We ran DFT-r2SCAN on the (0 0 1) surface plane of DyFe2Ge2 (#139) (Dy-terminated, with Ge beneath and, on the other side, Ge-terminated, with 2 Fe beneath) and found that its mean specific surface energy is 1.68 J/m^2 and its average isotropic surface stress (positive = tensile) is 0.0 N/m.
When the (10-11) surface plane of BaYPt2Zn2 (#164) (Pt-terminated, with Zn beneath and, on the other side, Y-terminated, with Pt beneath) is calculated with DFT-r2SCAN, the mean specific surface energy is 1.05 J/m^2 and the average isotropic surface stress (positive = tensile) is 0.3 N/m.